MACE-MPA-0 (machine-learned potential) predicts that lead metasilicate (PbSiO₃) (space group Pm3̄m, no. 221) (+4.5% shear, axes [001] and [110]) has a strain energy of 11.45 meV/atom and a shear stress τ of 7.673 GPa.

MACE-MPA-0 (machine-learned potential) predicts that Mg2CdZn3O6 (space group P3m1) (+1% biaxial strain in the (11-20) plane) has a strain energy of 1.815 meV/atom and a direction-averaged in-plane stress σ_ip (positive for tension) of 2.723 GPa.

RPBE predicts that A15 NiV₃ has an electronic DOS in a window of about ±0.2 eV centered on the Fermi energy of 1.400 states/eV per atom.

SevenNet-0 (machine-learned potential) predicts that Ni₂Pt₂CoSi₄ (space group P3m1, no. 156) (uniaxial strain ∥ [0001]: +0.5%) has an atomic volume of 14.1 Å3/atom.

HSEsol predicts that HfZr₃O₈ (space group P4/mmm, no. 123) has a computed lowest direct bandgap of 4.944 eV.

MACE-MPA-0 (machine-learned potential) gives Y₄Sb₂O (space group I4/mmm, no. 139) a lowest ω_opt(Γ) (< 0 if imaginary) of -145.3 cm-1.

DFT (PBE) predicts that Sn₂ZnMnO₆ (space group R3, no. 146) has an atomic volume of 12.2 Å3/atom.

DFT (PBEsol) predicts that ZrHfMgBaO₆ (space group Pmmm, no. 47) has a density ρ of 6.273 g/cc, an average nearest-neighbor distance of 2.226 angstrom, a length of lattice vector a of 4.112 angstrom, a unit cell dimension b of 5.826 angstrom, a unit cell dimension c of 5.827 angstrom and a mean bond length between the Mg site and its 12 nearest neighbours of 2.894 angstrom.

AM05+U predicts that Ti₃WO₈ (space group C2/m, no. 12) has an electronic DOS in a window of about ±0.4 eV centered on the Fermi energy of 0.412 states/eV per atom, a near-E_F spin polarization of 31.46 % and a max. atomic spin moment m_s of 0.714 μB.

WC gives LaBa2NbO6 (space group P4/mmm) a computed bandgap energy of 0.00 eV.

TPSS gives CoRh (space group R3̄m, no. 166) (uniaxial strain ∥ [11̄00]: +2%) an electronic DOS in a window of about ±0.2 eV centered on the Fermi energy of 1.406 states/eV per atom, a ⟨v_F⟩ of 3.687 10⁵ m/s, a near-E_F spin polarization of -29.72 % and a max. atomic spin moment m_s of 1.844 μB.

DFT (PBE) gives BiCuOTe (space group P4/nmm, no. 129) (under biaxial strain of -1% in the (001) plane) an atomic volume of 19.9 Å3/atom.